First-principles data

Crystal & System & Functional & Remark & Result \\
\hline
amorphous organosilicate dielectric (SiCOH) averaging 0.67 methyl groups per silicon atom (simulated as Si$_{27}$C$_{18}$O$_{45}$H$_{54}$) & reaction Si-CH3 + H2O → Si-OH + CH4 of one molecule with one Si-CH3 bond, single representative site before gas exposure, Si-C length 1.83 Å, attacked Si coordination 3 O + 1 C, leaving C coordination 3 H + 1 Si, angles at C of 108, 111 and 113 deg to the bond & r2SCAN+rVV10 & the glass is a bond-switching model & Bader charge on the attacked Si atom 3.15 e; Bader charge on the leaving C atom -0.78 e \\
amorphous hydrogenated silicon carbonitride (a-SiCN:H) containing 39 at.% hydrogen (Si$_{36}$N$_{22}$C$_{28}$H$_{54}$ model) & reaction Si-CH3 + CH3OH → Si-OCH3 + CH4 of one molecule with one Si-CH3 bond, TS for breaking one 1.87 Å Si-C bond singled out for low TS energy, attacked Si center bearing 2 N and 2 C, outgoing C attached to 3 H and 1 Si with its other bonds 109°, 110° and 114° from the one that breaks & r2SCAN+rVV10 & the glass is a bond-switching model & Bader charge on the attacked Si atom 2.90 e; Bader charge on the leaving C atom -0.61 e; Bader charge on the O atom of the molecule -1.31 e; Bader charge on the transferred H atom 0.60 e \\
non-crystalline Hf$_2$Si$_2$O$_5$N$_2$ & reaction Si-N + NH3 → Si-NH2 + H-N of one molecule with one Si-N bond, at one 1.72 Å bond picked as typical, with the attacked Si bonded to 2 O and 2 N, and the leaving N to 3 Si at angles of 109° and 128° to the bond, with the molecule beside it, before it reacts & r2SCAN+rVV10 & a learned potential made the glass & Bader charge on the attacked Si atom 3.15 e; Bader charge on the leaving N atom -2.30 e; Bader charge on the N atom of the molecule -1.44 e; Bader charge on the transferred H atom 0.48 e \\
amorphous SiBCN with 8 at.% H (Si$_{28}$B$_{24}$N$_{54}$C$_8$H$_{10}$ model) & reaction Si-N + H2O → Si-OH + H-N of one molecule with one Si-N bond, at one 1.71 Å bond picked as typical, with the attacked Si bonded to 3 N and 1 C, and the leaving N to 1 H and 2 Si at angles of 114° and 128° to the bond, in the product & r2SCAN+rVV10 & the glass is a bond-switching model; the attacked bond doesn't fully break & Bader charge on the attacked Si atom 3.05 e; Bader charge on the leaving N atom -1.70 e; Bader charge on the O atom of the molecule -1.40 e; Bader charge on the transferred H atom 0.46 e \\
non-crystalline SiO$_2$ & reaction Si-O + HCl → Si-Cl + H-O of one molecule with one Si-O bond, transition structure for scission of a representative 1.62 Å bond in a 142° Si–O–Si bridge, target Si bound to 4 O, departing O to 2 Si & r2SCAN+rVV10 & a learned potential made the glass & Bader charge on the attacked Si atom 3.18 e; Bader charge on the leaving O atom -1.52 e; Bader charge on the Cl atom of the molecule -0.69 e; Bader charge on the transferred H atom 0.63 e \\
Si$_{32}$P$_4$O$_{74}$ model of phosphosilicate glass with one phosphorus atom per eight silicon atoms & reaction Si-O + H2 → Si-H + H-O of one molecule with one Si-O bond, before the reactant molecule is introduced, at a 1.62 Å bond chosen as representative, target Si bound to 4 O, leaving-group O shared by 2 Si with a bridging angle of 137° & r2SCAN+rVV10 & the glass is a bond-switching model & Bader charge on the attacked Si atom 3.26 e; Bader charge on the leaving O atom -1.63 e \\
non-crystalline MgSiO$_3$ & reaction Si-O + H2O → Si-OH + H-O of one molecule with one Si-O bond, at one 1.62 Å bond picked as typical, with the attacked Si bonded to 4 O, and the leaving O to 1 Si and 2 Mg at angles of 98° and 130° to the bond, at the transition state & r2SCAN+rVV10 & a learned potential made the glass; other bonds change too; the attacked bond doesn't fully break & Bader charge on the attacked Si atom 3.23 e; Bader charge on the leaving O atom -1.46 e; Bader charge on the O atom of the molecule -1.48 e; Bader charge on the transferred H atom 0.62 e \\
non-crystalline Si$_4$O$_5$N$_2$ & reaction Si-N + NH3 → Si-NH2 + H-N of one molecule with one Si-N bond, at one 1.71 Å bond picked as typical, with the attacked Si bonded to 1 O and 3 N, and the leaving N to 3 Si at angles of 113° and 119° to the bond, at the transition state & r2SCAN+rVV10 & a learned potential made the glass; the attacked bond doesn't fully break & Bader charge on the attacked Si atom 3.14 e; Bader charge on the leaving N atom -2.16 e; Bader charge on the N atom of the molecule -1.51 e; Bader charge on the transferred H atom 0.51 e \\
non-crystalline Si$_2$N$_2$O & reaction Si-N + HBr → Si-Br + H-N of one molecule with one Si-N bond, at one 1.72 Å bond picked for a low transition state, with the attacked Si bonded to 1 O and 3 N, and the leaving N to 3 Si at angles of 87° and 122° to the bond, in the product & r2SCAN+rVV10 & a learned potential made the glass; the attacked bond doesn't fully break & Bader charge on the attacked Si atom 3.05 e; Bader charge on the leaving N atom -2.01 e; Bader charge on the Br atom of the molecule -0.66 e; Bader charge on the transferred H atom 0.44 e \\
hydrogenated amorphous SiC with 42 atomic percent hydrogen (simulated as Si$_{40}$C$_{44}$H$_{60}$) & reaction Si-Si + NH3 → Si-NH2 + H-Si of one molecule with one Si-Si bond, at one 2.21 Å bond picked as typical, with the attacked Si bonded to 1 H, 2 C and 1 Si, and the leaving Si to 3 C and 1 Si at angles of 88°, 100° and 115° to the bond, before the molecule comes & r2SCAN+rVV10 & the glass is a bond-switching model & Bader charge on the attacked Si atom 1.71 e; Bader charge on the leaving Si atom 2.24 e \\
borophosphosilicate glass with a 3:2:14 molar ratio of boron to phosphorus to silicon (model composition Si$_{28}$B$_6$P$_4$O$_{75}$) & reaction Si-O + NH3 → Si-NH2 + H-O of one molecule with one Si-O bond, before the reactant molecule is introduced, at a 1.61 Å bond chosen as representative, target Si bound to 4 O, leaving-group O shared by 2 Si with a bridging angle of 150° & r2SCAN+rVV10 & the glass is a bond-switching model & Bader charge on the attacked Si atom 3.27 e; Bader charge on the leaving O atom -1.63 e \\
low-k organosilicate glass (SiCOH) with a 1:1 CH3:Si ratio (Si$_{22}$C$_{22}$O$_{33}$H$_{66}$ supercell) & reaction Si-O + NH3 → Si-NH2 + H-O of one molecule with one Si-O bond, at one 1.65 Å bond picked for a low transition state and for a low product, with the attacked Si bonded to 3 O and 1 C, and the leaving O to 2 Si at an angle of 128° to the bond, before the molecule comes & r2SCAN+rVV10 & the glass is a bond-switching model & Bader charge on the attacked Si atom 3.14 e; Bader charge on the leaving O atom -1.64 e \\